First-principles data

rev-vdW-DF2//r2SCAN+rVV10 gives the etch step (*NH)(*O)2SiF + HF(g) + H2O(g) → (*O)2SiF2···*NH2 + H2O(g) (HF adding across the Si-N back bond, with H2O as the proton's relay; NH in place of one of the site's O neighbours) on α-cristobalite SiO2(101) with a single-silanol density of 4.9 × 10^14 cm⁻² (1.63 nm² cell) (remark: r2SCAN+rVV10 missed its lab check on barriers) an activation barrier relative to the adsorbed state of 0.91 eV, a ΔETS (relative to the separated reactants) of -0.24 eV and an activation energy of the reverse reaction, measured from the adsorbed products of 0.64 eV.
RPBE//r2SCAN+rVV10 gives the reaction O-H* + HfCl4 → O-HfCl3* + HCl (first ligand exchange) on Si(111), with one OH on each top Si atom (1.15 nm² cell) (remark: r2SCAN+rVV10 missed its lab check on barriers; the saddle covers only part of the step) an activation barrier relative to the adsorbed state of 0.23 eV, an energy of the transition state above the separated reactants of 0.94 eV, a reverse activation energy from an intermediate of 0.36 eV and an overall energy barrier including desorption (largest rise from any state to a later one) of 0.94 eV.
ωB97M-V//r2SCAN+rVV10 gives the reaction C3H7Cl2Si* + H* → C3H8 + Cl2Si* at a full inhibitor layer of trichloro(propyl)silane (bound by Si(nPr)Cl3 + H* → SiC3H7Cl2* + HCl; 2.6 per nm²) on a-Si3N4 with 4.3 NH2/nm² and 4.3 NH/nm² (1.16 nm² cell) (remark: r2SCAN+rVV10 missed its lab check on layers' densities and losses; its edge-sharing tetrahedra may be unusually reactive; one patch of a glass that a learned potential made; the slab has a lower form) an Ea of 3.52 eV, a reaction energy excluding product desorption of 0.58 eV, a reaction energy after desorption of the gaseous product of 0.69 eV and a ΔE_des (gaseous product) of 0.11 eV.
HSE06-D3(BJ)//r2SCAN+rVV10 gives the etch step (*Si)SiF3 + HF(g) → *SiH + SiF4(g) (HF breaking the last Si-Si back bond; once the site has reacted with 2 HF) on hydrogen-passivated Si0.5Ge0.5(100)-2×1 surface with a single H bonded to every dimer atom (at the Si that starts bonded to F at 1.58, F at 1.59, F at 1.59 and Si at 2.33 Å, whose 2.33 Å bond breaks, 1.22 nm² cell) (remark: r2SCAN+rVV10 missed its lab check on barriers; one random arrangement of the alloy) an activation barrier relative to the adsorbed reactants of 1.59 eV and a ΔETS vs. isolated reactants of 1.37 eV.
HSE06-D3(BJ)//r2SCAN+rVV10 with a ωB97M-V cluster correction gives the reaction H* + H* → H2(g) (recombinative desorption) at the two atoms of one dimer (Ge-H and Ge-H) on H/Ge(001)-(2×1) (2.56 nm² cell) (remark: r2SCAN+rVV10 missed its lab check on barriers) an Ea of 2.53 eV and a reverse reaction barrier relative to the adsorbed product state of 1.11 eV.